{"compound": "ScH₂F", "space_group": "P4/mmm", "method": "WC", "orientationally averaged effective hole mass (harmonic average) [m₀]": 0.643}
{"compound": "MnNbSi₂", "space_group": "P2₁", "method": "PBE", "remark": "doubtful: it includes the strain energy of another functional's geometry", "ΔH_f [eV atom⁻¹]": -0.34}
{"compound": "Pb₂ZrTiO₆", "space_group": "P4/mmm", "method": "PBEsol", "Θ_D (elastic) [K]": 463.9}
{"compound": "HfZr₄CN₄", "space_group": "R3̄m", "method": "LDA", "volume [A^3/atom]": 11.7}
{"compound": "KW₃O₉", "space_group": "P6mm", "method": "PBE", "unit-cell parameter a [Å]": 7.464, "cell parameter along the c axis [Å]": 3.848, "crystal density [g/cm^3]": 6.571, "nearest-neighbor distance averaged over all atoms [Å]": 2.031, "shortest W–neighbor distance in the first coordination shell [Å]": 1.923, "d_max from W to its first coordination shell [Å]": 1.933}
{"compound": "CaCoBO₄", "space_group": "Ccc2", "method": "PBE+U", "unit-cell parameter a [Å]": 8.556, "b [Å]": 15.48, "cell parameter along the c axis [Å]": 5.823}
{"compound": "CsLiPb₂Cl₆", "space_group": "P4/mmm", "method": "LDA", "calculated E_g [eV]": 1.56}
{"compound": "HfTaCSi", "space_group": "R3m", "method": "PET-OMat-S (machine-learned potential)", "ΔH_f [eV atom⁻¹]": -0.58}